ScSbS2 in #1 by r²SCAN -> volume 25.4 Å³ per atom
KAsF4 in C2, +1.5% biaxial strain in the (001) plane by G0W0+BSE -> binding energy of the lowest direct exciton 2.273 eV, energy of the lowest bright exciton 6.275 eV, refractive index at 589 nm with excitons 1.500
ZrPt2In in #225 by PBEsol -> elastic constant C44 55.01 GPa, Poisson's ratio (Hill average) 0.435
MnFe2Rh in #139 by PBEsol (remark: doubtful) -> density 9.447 g/cm³, mean distance to the nearest neighbour 2.540 Å, lattice constant a 3.592 Å, lattice constant c 7.343 Å, mean distance from the Mn site to its 12 nearest neighbours 2.559 Å
In3AlN3Sb in #160 by PBEsol -> volume 17.6 Å³ per atom
ordered Mo0.5W0.5SSe in #8 by r2SCAN+D3(BJ) -> mean distance from W to its 6 nearest neighbours 2.464 Å
MgCu2GeTe4 in #121, (001) biaxial strain, ε = +1.5% by r2SCAN+D3(BJ) -> calculated smallest direct gap 0.325 eV
La4AsPI4 in #12 by HSE06+D3(BJ) -> calculated band gap 0.00 eV
Cs2AgIrCl6 in #225 by HSE12 -> calculated smallest direct gap 2.699 eV
ScAlO2Cl2 in #25 by r2SCAN+D3(BJ) -> energy of formation -2.93 eV per atom
In4NP2As in #115 by PBEsol -> shear modulus (Hill average) 30.84 GPa, Young's modulus (Hill average) 81.31 GPa, elastic constant C11 123.3 GPa, elastic constant C12 44.20 GPa, elastic constant C13 60.34 GPa, elastic constant C33 95.13 GPa
In3Ga3P4Sb2 in P3m1 by HISS+SOC (remark: doubtful: so small a gap may close between the k-points) -> calculated band gap 0.03 eV
TiSn2Se6 in #12 by PBEsol+DMFT -> largest lasting moment of a d shell in the paramagnet 0.032 μB, largest instantaneous moment of a d shell 1.427 μB
ZrIr2Zn in #225 by PBEsol -> volume 15.4 Å³ per atom
SrAuP in #194, lattice parameters set to SrAuAs values by PBEsol (remark: without LO-TO splitting) -> top optical phonon 168 cm⁻¹
SrSe3 in #113, lattice parameters set to SrS3 values by evGW0@r2SCAN -> calculated band gap 2.04 eV